r2SCAN + spin-orbit coupling run on C12H23BrO3 (space group P-1, no. 2) finished: spin splitting of the valence band = 0.00 meV, coefficient α of the SOC-induced valence-band spin splitting = 0.00 eV Å, spin splitting Δ_CB = 0.00 meV, spin-splitting parameter α of the conduction band = 0.00 eV Å
r2SCAN + spin-orbit coupling run on AgIn(SO4)2 (space group C2/m, no. 12) finished: spin splitting of the valence band = 0.00 meV, coefficient α of the SOC-induced valence-band spin splitting = 0.00 eV Å, spin splitting Δ_CB = 0.00 meV, spin-splitting parameter α of the conduction band = 0.00 eV Å
r2SCAN + spin-orbit coupling run on bismuth titanate (space group Cc, no. 9) finished: spin splitting of the valence band = 10 meV, spin splitting Δ_CB = 80 meV, spin-splitting parameter α of the conduction band = 0.74 eV Å
r2SCAN + spin-orbit coupling run on LaRhO3 (space group Cmcm) finished: spin splitting of the valence band = 0.00 meV, coefficient α of the SOC-induced valence-band spin splitting = 0.00 eV Å, spin splitting Δ_CB = 0.00 meV, spin-splitting parameter α of the conduction band = 0.00 eV Å
r2SCAN + spin-orbit coupling run on Hf7ZrO16 (space group P-1, no. 2) finished: spin splitting of the valence band = 0.00 meV, coefficient α of the SOC-induced valence-band spin splitting = 0.00 eV Å, spin splitting Δ_CB = 0.00 meV, spin-splitting parameter α of the conduction band = 0.00 eV Å
r2SCAN + spin-orbit coupling run on Lu3AlO6 (space group R-3, no. 148) finished: spin splitting of the valence band = 0.00 meV, coefficient α of the SOC-induced valence-band spin splitting = 0.00 eV Å, spin splitting Δ_CB = 0.00 meV, spin-splitting parameter α of the conduction band = 0.00 eV Å
r2SCAN + spin-orbit coupling run on CsLi6TaO6 (space group R-3m) finished: spin splitting of the valence band = 0.00 meV, coefficient α of the SOC-induced valence-band spin splitting = 0.00 eV Å, spin splitting Δ_CB = 0.00 meV, spin-splitting parameter α of the conduction band = 0.00 eV Å
r2SCAN + spin-orbit coupling run on C7H4AgBrO3 (space group P2_1/c, no. 14) finished: spin splitting of the valence band = 0.00 meV, coefficient α of the SOC-induced valence-band spin splitting = 0.00 eV Å, spin splitting Δ_CB = 0.00 meV, spin-splitting parameter α of the conduction band = 0.00 eV Å